| compound | system | theory | remark | increase in infrared intensity per cell (equivalent single line of the same height) [km/mol] |
|---|---|---|---|---|
| α-cristobalite SiO₂(101) slab bearing 4.9 single silanols (≡Si-OH) per square nanometer of surface | gain peak (mostly the O-H stretch of OH bonded to Si; the higher in wavenumber of 2 such) in the infrared difference spectrum (after less before, reacting groups only, field normal to the surface, 20 cm-1 line width) of the step O-SiMe3* + Al2Me6 → O-Al2Me5* + SiMe4 (earlier: SiMe3(NMe2) binds at O-H and loses NMe2 as HNMe2), computational cell 1.6 nm² in area | r2SCAN+rVV10 | not checked against measurements; the product may have lower forms | 34 |